DFT results

1. Al2 Ir1 V1 (space group Fm3̄m), palladium incorporated on the iridium sublattice (Pd(Ir)), site fraction 1/8: r2SCAN meta-GGA substitution energy E_sub 0.51 eV
2. Cu3 Mo3 Pt2 (space group P4̄m2), iridium incorporated on the platinum sublattice (IrPt) (next to 8 Cu and 4 Mo), site fraction 1/8: r2SCAN meta-GGA substitution energy E_sub 0.43 eV
3. Ti2TaW2N5 (space group P3m1), P substituting for N (next to 3 Ta and 3 Ti), 1 in 20: SG4 (remark: doubtful: it includes the strain energy of another functional's geometry) substitution energy E_sub 3.27 eV
4. Ba2 O9 Ta5 (space group P4/mmm), sulfur incorporated on the oxygen sublattice (SO) (site 1 of 4), site fraction 1/18: MACE-MPA-0 (machine-learned potential) substitution energy E_sub 5.19 eV
5. Cu6InO8 (space group I4/mmm), N substituting for O, 1 in 16: DFT-LDA (remark: doubtful: it includes the strain energy of another functional's geometry) substitution energy E_sub 2.89 eV
6. Ge11C (space group C2), Al substituting for Ge (site 6 of 6), 1 in 22: r2SCAN meta-GGA substitution energy E_sub -0.25 eV
7. B1 Pd6 Si1 Sr2 (space group R3̄m), barium incorporated on the strontium sublattice (BaSr), site fraction 1/8: HSE06 hybrid DFT substitution energy E_sub 0.35 eV
8. ordered BeS₀.₅Se₀.₅ (space group I4̄2d), antimony incorporated on the sulfur sublattice (SbS), site fraction 1/8: r2SCAN meta-GGA substitution energy E_sub 4.17 eV
9. andalusite (Al₂SiO₅), hydrogen incorporated on the oxygen sublattice (HO) (site 4 of 4), site fraction 1/20: r2SCAN+D3(BJ) substitution energy E_sub 7.63 eV
10. La2Ir5Ni5 (space group Pmmm), Cu substituting for Ir (next to 4 Ir and 4 Ni), 1 in 10: DFT (PBEsol) substitution energy E_sub 0.52 eV
11. Chevrel-phase Mo₃Te₄, vanadium incorporated on the molybdenum sublattice, site fraction 1/12: DFT (PBEsol) substitution energy E_sub -0.04 eV
12. Cr2 V1 W1 (space group P4/mmm), zirconium incorporated on the tungsten sublattice (Zr(W)), site fraction 1/8: PET-OMat-S (machine-learned potential) substitution energy E_sub 1.16 eV
13. tetra-auricupride (AuCu), cadmium incorporated on the gold sublattice (CdAu), site fraction 1/16: HSE06 hybrid DFT substitution energy E_sub 0.08 eV
14. YbAgBi (space group P63mc), Pb substituting for Bi, 1 in 12: optB86b-vdW (remark: doubtful: it includes the strain energy of another functional's geometry) substitution energy E_sub 0.50 eV
15. O4 Sn2 Ti1 (space group P4₂/mbc), arsenic incorporated on the titanium sublattice (AsTi), site fraction 1/4: HSE06 hybrid DFT (remark: doubtful: it includes the strain energy of another functional's geometry) substitution energy E_sub 7.38 eV
16. Co2 Cu1 Ge2 (space group P2/c), aluminum incorporated on the germanium sublattice (AlGe) (9-fold site), site fraction 1/12: MACE-MPA-0 (machine-learned potential) substitution energy E_sub -0.52 eV
17. O6 Si2 Zr1 (space group C2/c), arsenic incorporated on the oxygen sublattice (AsO) (site 3 of 3), site fraction 1/24: HSE06 hybrid DFT substitution energy E_sub 7.00 eV
18. Ag2 Cu3 In1 (space group P3m1), nickel incorporated on the silver sublattice (NiAg) (site 3 of 4), site fraction 1/16: DFT (PBEsol) (remark: doubtful) substitution energy E_sub 0.47 eV
19. zinc-blende gallium mononitride, ruthenium incorporated on the gallium sublattice (RuGa), site fraction 1/16: PET-OMat-S+D3(BJ) (machine-learned potential) substitution energy E_sub 4.47 eV
20. In3Se4 (space group R-3m), Ni substituting for In (3-fold site), 1 in 12: rVV10 (remark: doubtful) substitution energy E_sub 1.20 eV
21. Co2 Hf1 Si2 (space group I4/mmm), gallium incorporated on the cobalt sublattice (GaCo), site fraction 1/10: DFT (PBEsol) substitution energy E_sub 1.91 eV
22. Ba3 N2 O1 Zn1 (space group P4/mmm), arsenic incorporated on the nitrogen sublattice (AsN), site fraction 1/8: LAK (remark: doubtful: it includes the strain energy of another functional's geometry) substitution energy E_sub -0.15 eV
23. In7 Sn5 (space group Pmm2), cadmium incorporated on the tin sublattice (CdSn) (next to 6 In and 6 Sn), site fraction 1/15: SG4 (remark: doubtful: it includes the strain energy of another functional's geometry) substitution energy E_sub 0.20 eV
24. Nb3In (space group Pm-3n), Zr substituting for Nb, 1 in 24: HSE06 hybrid DFT (remark: doubtful: it includes the strain energy of another functional's geometry) substitution energy E_sub -0.35 eV
25. C1 Mo4 N4 Ta1 (space group P3m1), oxygen incorporated on the carbon sublattice (OC), site fraction 1/4: SOGGA (remark: doubtful: it includes the strain energy of another functional's geometry) substitution energy E_sub -0.38 eV
26. ordered Ge₀.₂₅Si₀.₇₅ (space group P4̄m2), arsenic incorporated on the germanium sublattice (AsGe) (site 1 of 2), site fraction 1/12: r2SCAN meta-GGA substitution energy E_sub 0.50 eV
27. Fe3Ge (space group Pm-3m), In substituting for Ge, 1 in 8: DFT (PBEsol) substitution energy E_sub 1.34 eV
28. N5 Ta4 (space group I4/m), carbon incorporated on the nitrogen sublattice (CN) (4-fold site), site fraction 1/20: MACE-MPA-0 (machine-learned potential) substitution energy E_sub 1.33 eV
29. B20 nickel monosilicide (space group P2₁3), tungsten incorporated on the silicon sublattice (WSi), site fraction 1/16: DFT (PBEsol) substitution energy E_sub 0.92 eV
30. Cd3ZnS3Se (space group Amm2), Hg substituting for Cd (next to 2 S and 2 Se), 1 in 12: r2SCAN+D4 (remark: doubtful: it includes the strain energy of another functional's geometry) substitution energy E_sub 1.13 eV
31. Hf3 N2 O3 (space group Cmc2₁), phosphorus incorporated on the nitrogen sublattice (PN) (3-fold site), site fraction 1/8: MS1 (remark: doubtful: it includes the strain energy of another functional's geometry) substitution energy E_sub 2.85 eV
32. ordered Cd₀.₂₅Zn₀.₇₅Te (space group R3m), indium incorporated on the cadmium sublattice (InCd), site fraction 1/4: HSE06 hybrid DFT (remark: doubtful: it includes the strain energy of another functional's geometry) substitution energy E_sub 1.33 eV